With PBE0-D3(BJ), we obtain for the gas-phase reaction MnBr(CO)5 → MnBr(CO)4 + CO an interatomic distance from manganese to the carbon atom of the leaving ligand in the reactant of 1.856 Å, a total Mayer-Wiberg bond order to the leaving ligand of 0.71, a relaxed bond force constant k_relaxed for the bond that dissociates of 227 N/m, a Bader charge of the leaving ligand in the reactant of -0.09 e and an electronic dissociation energy to unrelaxed fragments of 165 kJ/mol. With scalar-relativistic PBE0, we obtain for the isolated neutral Fe–Zr diatomic system (lowest electronic state found, relative to the separate atoms) (remark: not checked against measurements) an interaction energy at a separation of 0.25 Å of 10585.0 eV, an interaction energy at a separation of 0.3 Å of 6953.1 eV, an interaction energy at a separation of 0.35 Å of 4619.2 eV, an interaction energy at a separation of 0.4 Å of 3210.5 eV, an interaction energy at a separation of 0.45 Å of 2302.9 eV and an interaction energy at a separation of 0.5 Å of 1679.7 eV. With r2SCAN + T-matrix and Boltzmann transport, we obtain for a boron atom occupying a nitrogen lattice site in β-Si₃N₄ (P6₃/m) (2c (on the threefold axis) N site, neutral, B relaxed off the site, 1e20 defects/cm³, averaged over directions) (remark: this method missed its lab check; this method makes the pure crystal's conductivity far too high) a lattice thermal conductivity κL at 300 K in the mass-only approximation for defect scattering of 202 W m-1 K-1 and a lattice thermal conductivity κL at 300 K including only the force-constant perturbation of the defect of 131 W m-1 K-1. Calculations on the isolated neutral F–Sr diatomic system (lowest electronic state found, classical scattering by the repulsive part of the potential, F striking Sr at rest, by laboratory energy) with scalar-relativistic r2SCAN (remark: not checked against measurements) yield a nuclear contribution to the stopping cross section at 122 eV of 98.6 eV Å², a nuclear contribution to the stopping cross section at 365 eV of 179 eV Å², a nuclear contribution to the stopping cross section at 1217 eV of 294 eV Å² and a nuclear contribution to the stopping cross section at 3650 eV of 395 eV Å². With r2SCAN+rVV10 with HSE06 band edges, we obtain for a cerium atom occupying a tungsten lattice site in 2H-WSe₂ (remark: not checked against measurements) a max. stable charge state q of 0.00 e and a lowest charge state that is stable of -2 e. Calculations on the aqueous cleavage of the Si-N bond of Si(NH2)3-N(SiH3)2 (a cluster model of silicon nitride) by HO2⁻ (keeping its O-O bond) (3 further explicit waters, etchant at 1 mol/L, associative path) with ωB97M-V/C-PCM//B3LYP-D4 (remark: this method missed its lab check; the change with temperature is unreliable; ωB97M-V's Si-N barriers are far below those from measured etch rates) yield a per-bond log10 TST rate (rate in s⁻¹) for 1 M etchant at T = 80 °C of -0.1. Calculations on V_O with NH added, near the amorphous Al₂O₃/amorphous InGaZnO₄ interface (0.4 Å into the amorphous Al2O3 from interface 2) with HSE06 (remark: one site in one model; the passivant doesn't stay bonded at the defect) yield a net spin magnetic moment in charge state +2 of 0.00 μ_B. Calculations on O vacancy in amorphous Ga–Zn–O with a cation ratio Ga:Zn of 5:1 (174-atom sample no. 1, Fermi level at the conduction band minimum, against ½O2) with HSE06 (relaxed in HSE06) (remark: a learned potential made the glass; not checked against measurements) yield a min. E_f over sites (charge state 0) of 2.75 eV. Calculations on the gas-phase reaction Mn(SiH3)(CO)5 → Mn(CO)5 + SiH3 with a collision-limit estimate on CCSD(T)//PBE0-D3(BJ) (remark: not checked against measurements; a large T1 diagnostic) yield a log10 k∞ (s⁻¹), upper bound, 200 °C of -11.8, a log10 k∞ (s⁻¹), upper bound, 300 °C of -6.6 and a log10 k∞ (s⁻¹), upper bound, 400 °C of -3.0. Calculations on the reaction NH* → H* + N* on Rh(111) precovered with 13.9 F per nm² (1.01 nm² cell) with rev-vdW-DF2 yield a r(N···H) of the scissile bond in the transition structure of 1.51 Å, a TS imaginary mode frequency with a frozen slab (absolute value) of 1122 1/cm, a q_ads(TS), net Bader charge of -0.32 e and a zero-point energy contribution to the forward activation barrier of -0.17 eV. Calculations on a bismuth atom occupying an indium lattice site in zinc-blende InP (neutral, 1e20 defects/cm³) with PBEsol (partly with r2SCAN force constants) + T-matrix and Boltzmann transport (remark: the same calculation in r2SCAN missed its lab check; from a small supercell, whose images affect the defect strongly) yield a lattice thermal conductivity κL at 300 K in the mass-only approximation for defect scattering of 24.6 W m-1 K-1 and a lattice thermal conductivity κL at 300 K including only the force-constant perturbation of the defect of 19.4 W m-1 K-1. Calculations on interstitial N in zinc-blende BP (F-43m) (charge +1, no free-carrier scattering, 1e20 defects/cm³, 300 K, relaxation-time approximation) with PBEsol (partly with r2SCAN force constants) + T-matrix and Boltzmann transport (remark: the same calculation in r2SCAN missed its lab check on dopants that give free carriers; from a small supercell, whose images affect the defect strongly) yield a cut-off frequency below which phonon modes account for 50% of the lattice heat conduction of 3.0 THz and a phonon mean free path at 50% cumulative thermal conductivity of 740 nm. With transition-state theory on rev-vdW-DF2//r2SCAN+rVV10, we obtain for the reaction BuCCH → C6H9* + H* (by C-H scission; BuCCH = 1-hexyne) on bare W(110) (1.13 nm² cell, gas at 10 Pa) (remark: this method missed its lab check on sticking probabilities; assumes that the H is carried off) a log10 of net reaction events per site per second at 150 °C, disregarding competing reactions of 1.6, a log10 of net reaction events per site per second at 250 °C, disregarding competing reactions of 3.8, a log10 of net reaction events per site per second at 350 °C, disregarding competing reactions of 4.3 and a log10 of net reaction events per site per second at 450 °C, disregarding competing reactions of 4.3. Calculations on P on N's site next to interstitial N in wurtzite GaN (P63mc) (charge -1, atom: N with 1 P at 1.69 Å and 3 Ga at 1.83 to 2.08 Å, part of the defect) with r²SCAN yield a N Bader charge q (ground state) of -1.86 e and a change in N Bader charge relative to the perfect crystal of -0.25 e. Calculations on B_i at the (110) twin boundary in NiSi (MnP structure) (2.94 solute atoms per nm²) with r2SCAN + Landauer transport (remark: this method missed its lab check on pure metals' clean boundaries; may not be converged) yield an increase in resistance-area product over the clean boundary of -0.1 fΩ m², an area-specific resistance of 1.07 fΩ m², a 1 − T̄ (T̄ = mean electron transmission probability) of 39.4 % and a Landauer conductance per unit area of 0.3668 ×10¹⁵ S/m². Calculations on a Ga atom (bonded to 4 O at 1.79 to 1.94 Å) (the lower in coupling of 2 such) in amorphous Ga-Zn oxide (Ga:Zn = 1:5) (defect-free, quenched sample 2) with HSE06 on r2SCAN geometries (remark: such values missed their lab check; a learned potential made the glass) yield a gallium-71 quadrupolar coupling C_Q of -23.6 MHz. Calculations on V_O defect in the interface region of a-HfO₂ on a-In₂O₃ (0.5 Å into the amorphous In2O3 from interface 2, at a site bonded to 1 Hf + 2 In) with TASK (remark: one site in one model; one charge is only metastable; the glass itself may hold the carrier; a nearby site is lower; a lower state of another sort isn't counted; not converged with the cell's size; a lower structure may be missing; the same calculation in HSE06 missed its lab check) yield a (+2/+1) charge transition level above the VBM of amorphous In₂O₃ of 2.84 eV and a (+2/0) charge transition level above the VBM of amorphous In₂O₃ of 2.40 eV. With HSE06 (partly with r2SCAN force constants) + T-matrix and Boltzmann transport, we obtain for a zirconium atom occupying a gallium lattice site in rhombohedral ZnInGaO₄ (R3m) (ordered model, charge +1, no free-carrier scattering, 1e20 defects/cm³, averaged over directions) (remark: the same calculation in r2SCAN missed its lab check on dopants that give free carriers; the defect's scattering is probably a little low; the real, disordered material conducts heat much less well; probably a little high, from the phonon mesh) a reduction in lattice thermal conductivity at 300 K of 5.0 % and an excess thermal resistivity at 300 K of 2.1 m K/kW. Calculations on a ruthenium atom occupying an aluminum lattice site in monoclinic CuAl (C2/m) (the 4i Al site whose nearest neighbor is Cu at 2.43 Å, cell with β = 125°) with r²SCAN (remark: not checked against measurements) yield a formation energy relative to the most stable Ru site in the extreme Cu-rich limit, where a native defect has zero formation energy of 1.77 eV, a formation energy relative to the most stable Ru site in the extreme Al-rich limit, where a native defect has zero formation energy of 2.68 eV and an E_f − E_f,min for Ru sites at mid-range chemical potentials of 2.22 eV. With PBEsol, we obtain for anatase TiO2 with 2 Zr for Ti in 8 formula units (one quasi-random cell, stress-free, space group P-1, the ideal anatase cell's axes a ≤ b, single domain at 0 K and fixed strain) (remark: the same calculation in r2SCAN+rVV10 missed its lab check) a lowest principal value of the static dielectric constant κ of 24.2, a middle principal value of the diagonalised static permittivity tensor of 54.1 and a static dielectric constant κ along the highest-permittivity principal axis of 88.4. Calculations on Er-doped polar orthorhombic Hf₀.₅Zr₀.₅O₂ (Pca2₁) with Er on 6.25% of cation sites and charge-compensating vacancies on 1.56% of O sites (stress-free, one quasi-random Hf15Zr15Er2O63 cell) with r2SCAN+rVV10 yield an effective coordination number of erbium of 6.4, a mean bond length around Er of 2.248 Å, an effective coordination number of hafnium of 6.7, a mean bond length around Hf of 2.131 Å, an effective coordination number of zirconium of 6.6 and a mean bond length around Zr of 2.142 Å. With PBEsol ΔSCF on r2SCAN+rVV10 geometries, we obtain for an N atom (bonded to 2 C and Zr; accepting an H bond from O; one of 3 alike) of intact adsorbed Zr(NMe2)4 on hydroxyl-terminated α-Al₂O₃(0001) at a bridging OH coverage of 15.3 nm⁻² (coverage 0.73 per nm²) (remark: not checked against measurements) a N 1s binding energy shift with respect to N bound to 2 C and one Zr in gas-phase TDMAZr of -0.90 eV. With HSE06, we obtain for an antimony–carbon defect pair (Sb_Si–Cᵢ) in diamond cubic Si (charge 0, spin 1/2, about Cs symmetry, nucleus: C with 3 Si at 1.77 to 1.80 Å, part of the defect, 1.77 Å from the atom with the most spin) (remark: rough, as it's sensitive to the k-mesh) a carbon-13 contact hyperfine coupling of 1.78 MHz and a ¹³C anisotropic hyperfine parameter b (A∥ = a + 2b) of 1.74 MHz. Calculations on CH₃(ads) on RuSi(110) (CsCl structure type), mixed Ru–Si termination (0.97 nm² cell) with optB88-vdW//rev-vdW-DF2 (remark: not checked against measurements; the surface itself rearranges; at best metastable in rev-vdW-DF2; a forced packing, past saturation) yield an adsorption energy per adsorbate averaged over the adlayer, 13.4 per square nanometre, negative if bound of -0.95 eV. With B2GP-PLYP-D3(BJ)//ωB97X-D3(BJ), we obtain for the gas-phase dissociative electron attachment e⁻ + RhCp → Rh⁻ + Cp (remark: not checked against measurements; an atom's spin-orbit lowering may be too small) a thermochemical reaction threshold ΔE(0 K) of 2.26 eV. With r²SCAN, we obtain for Nb at the Σ7 (321)[-111] symmetric tilt grain boundary in bcc Mo (substituting for Mo 2.3 Å from the boundary plane, one solute atom per 0.93 nm²) (remark: this method missed its lab check) an E_seg vs. substitutional solute in bulk Mo (E_seg < 0: segregation favored) of -0.10 eV. With r²SCAN, we obtain for a freestanding 3.11-nm-thick (111)-oriented thin film of cubic Ir (Fm3̄m) (14 atomic layers, with 7.8 H atoms/nm² adsorbed in an ordered layer on the top face) (remark: not checked against measurements) an E_ads per H atom (vs. ½ H₂, negative = exothermic, ZPE excluded) of -0.52 eV. Calculations on the reaction Hhfac → hfac* + H* (by O-H scission, opening one of the surface's Si-O bonds; Hhfac = hexafluoroacetylacetone (enol)) on amorphous SiO₂ with 4.1 OH/nm² (1.45 nm² cell, gas at 10 Pa) with transition-state theory on HSE06-D3(BJ)//r2SCAN+rVV10 (remark: r2SCAN+rVV10 missed its lab check on sticking probabilities; one patch of a glass that a learned potential made; the product can fall back, so it assumes a further step that takes 1 s; the slab has a lower form; with estimated vibrations) yield a log10 of net reaction events per site per second at 150 °C, disregarding competing reactions of -13.9, a log10 of net reaction events per site per second at 250 °C, disregarding competing reactions of -14.4, a log10 of net reaction events per site per second at 350 °C, disregarding competing reactions of -14.8 and a log10 of net reaction events per site per second at 450 °C, disregarding competing reactions of -15.0. Calculations on the gas-phase dissociative ionization e⁻ + RuF3Cl → RuF2Cl⁺ + F + 2 e⁻ with ωB97M-V//ωB97X-D3(BJ) (remark: not checked against measurements; a ground state's spin is unsure) yield a thermochemical reaction threshold ΔE(0 K) of 13.43 eV. Calculations on one Ga atom on an unsupported 1H-MoS₂ monolayer in which a single Mo is replaced with Nb with HSE06+rVV10 on r2SCAN+rVV10 geometries (remark: the same calculation in r2SCAN+rVV10 missed its lab check) yield a depth of the deepest binding site below the free-atom energy (positive if bound) of 3.53 eV, a saddle-point energy for permeation relative to the free atom of 2.40 eV, a ΔE at the most stable site, relative to an adatom on the defect-free sheet of -2.02 eV and an energy relative to an adatom on the pristine sheet at the transition state for passing through of 3.91 eV. Calculations on gaseous GaFBr (name: bromofluorogallium) with B2GP-PLYP-D3(BJ)//ωB97X-D3(BJ) (remark: not checked against measurements) yield a vertical ionization potential of 9.48 eV, an ionization energy (adiabatic) of 8.39 eV, a vertical electron affinity of 2.40 eV, an adiabatic electron affinity Eea of 2.99 eV and a negative-ion vertical detachment energy of 3.49 eV. Calculations on wurtzite Al₀.₇₅Sc₀.₂₅N doped with Ti (12.5% of cation sites), charge-compensated by cation vacancies (4.17% of cation sites) (stress-free, one quasi-random Al28Sc12Ti6N48 cell) with r²SCAN yield a low-frequency dielectric constant for E ⊥ c, clamped cell of 10.45 and a static dielectric constant parallel to c at constant strain, ε∥^S of 19.80.